Calculated properties

Formula	Space group	Functional	Computed energy gap [eV]
InGaTeO6	P321, trigonal	DFT-HSE06	3.6
Sr2Cd2SbAsF2	P4mm, tetragonal	DFT-HSE06	1.4
Ti2SiC	R-3m, rhombohedral	DFT-r2SCAN	0.0
Ca3CdZrTi3O12	P2, monoclinic	HSEsol	3.8